According to r2SCAN on r2SCAN+rVV10 geometries, a surface Zn atom (bonded to 2 O, and to N of the adsorbate; 0.2 Å above the adsorbate-free surface's top heavy atom) beside the adsorbed product of the step Hf(NMe2)4 → Hf(NMe2)3* + NMe2* on ZnO(10-10) (wurtzite, clean surface) (surface coverage 0.75 nm⁻²) (remark: the product may have lower forms) has a ground-state partial charge on Zn from Bader analysis of 1.21 e and a Bader charge on core-ionised Zn, counting the hole's positive charge of 1.78 e.
According to r2SCAN on r2SCAN+rVV10 geometries, a surface Zn atom (bonded to 4 O, and to F of the adsorbate; 1.3 Å below the adsorbate-free surface's top heavy atom) beside reacted F2 (split into F (on Ga and Zn) and F (on Ga)) on non-crystalline InGaZnO<sub>4</sub> carrying 6.9 OH per nm² of surface (surface coverage 0.86 nm⁻²) (remark: one small patch, and a learned potential made the glass; the surface is metastable, as it has a lower form; other products may be lower) has a ground-state partial charge on Zn from Bader analysis of 1.38 e and a Bader charge on core-ionised Zn, counting the hole's positive charge of 1.98 e.